DFT results

clean GaN(10-10) surface, ordered monolayer of the carboxylic acid C12H22O2 (R-COOH → RCOO* + H*, R = undec-10-enyl, H* on a surface anion), 1-molecule cell, 3.04 molecules/nm² by rev-vdW-DF2 (remark: this kind of calculation missed its lab check; such tilts were far too large) → chain tilt angle from the surface normal 58 °
clean rutile SnO₂(110) slab, ordered monolayer of the carboxylic acid C19H38O2 (R-COOH → RCOO* + H*, R = octadecyl, H* on a surface anion), 1-molecule cell, 2.33 molecules/nm² by rev-vdW-DF2 (remark: this kind of calculation missed its lab check; sensitive to the slab's thickness; such tilts were far too large) → chain tilt angle from the surface normal 66 °
clean platinum (111) surface, ordered monolayer of the alkyne C20H38 (R-C≡CH → RCC* + ½ H2, R = octadecyl), 1-molecule cell, 3.75 molecules/nm² by rev-vdW-DF2 (remark: this kind of calculation missed its lab check; such tilts were far too large) → chain tilt angle from the surface normal 49 °
hydroxylated monoclinic HfO₂(001) with 7.6 bridging OH per nm², ordered monolayer of the silanetriol C10H7F17O3Si (O-H* + R-Si(OH)3 → O-Si(OH)2R* + H2O, R = 1H,1H,2H,2H-perfluorodecyl), 1-molecule cell, 3.79 molecules/nm² by rev-vdW-DF2 (remark: this kind of calculation missed its lab check; such tilts were far too large; the silanes aren't cross-linked) → chain tilt angle from the surface normal 17 °
clean rhenium (0001) surface, ordered monolayer of the thiol C12H26S (R-SH → RS* + ½ H2, R = dodecyl), 1-molecule cell, 5.08 molecules/nm² by rev-vdW-DF2 (remark: this kind of calculation missed its lab check; such tilts were far too large) → chain tilt angle from the surface normal 26 °
clean silver (111) surface, ordered monolayer of the sulfonic acid C6H6O3S (R-SO3H → RSO3* + ½ H2, R = phenyl), 1-molecule cell, 3.47 molecules/nm² by rev-vdW-DF2 (remark: this kind of calculation missed its lab check; such tilts were far too large) → chain tilt angle from the surface normal 2 °
clean RuAl(110) surface, ordered monolayer of the alkyne C6H10 (R-C≡CH → RCC* + ½ H2, R = butyl), 1-molecule cell, 3.99 molecules/nm² by rev-vdW-DF2 (remark: this kind of calculation missed its lab check; r2SCAN+rVV10's magnetism here may be an artefact; such tilts were far too large) → chain tilt angle from the surface normal 42 °
clean rhodium (111) surface, ordered monolayer of the alcohol C12H26O (R-OH → RO* + ½ H2, R = dodecyl), 1-molecule cell, 5.36 molecules/nm² by rev-vdW-DF2 (remark: this kind of calculation missed its lab check; such tilts were far too large) → chain tilt angle from the surface normal 10 °
diamond(111) with each outermost C atom bearing one H, ordered monolayer of the alkyne C12H5F17 (C-H* + R-C≡CH → C-CH=CHR*, R = 1H,1H,2H,2H-perfluorodecyl), 1-molecule cell, 3.04 molecules/nm² by rev-vdW-DF2 (remark: this kind of calculation missed its lab check; such tilts were far too large) → chain tilt angle from the surface normal 46 °
clean RuO₂(110) surface, ordered monolayer of the sulfonic acid C12H26O3S (R-SO3H → RSO3* + H*, R = dodecyl, H* on a surface anion), 1-molecule cell, 2.55 molecules/nm² by rev-vdW-DF2 (remark: this kind of calculation missed its lab check; r2SCAN+rVV10's magnetism here may be an artefact; such tilts were far too large; without spin, though the layer may be magnetic) → chain tilt angle from the surface normal 63 °
bare wurtzite ZnO(10-10), ordered monolayer of the carboxylic acid C13H26O2 (R-COOH → RCOO* + H*, R = dodecyl, H* on a surface anion), 1-molecule cell, 2.98 molecules/nm² by rev-vdW-DF2 (remark: this kind of calculation missed its lab check; such tilts were far too large) → chain tilt angle from the surface normal 56 °
clean cobalt (0001) surface, ordered monolayer of the phosphonic acid C10H6F17O3P (R-PO(OH)2 → RPO3* + H2, R = 1H,1H,2H,2H-perfluorodecyl), 1-molecule cell, 2.72 molecules/nm² by rev-vdW-DF2 (remark: this kind of calculation missed its lab check; such tilts were far too large) → chain tilt angle from the surface normal 47 °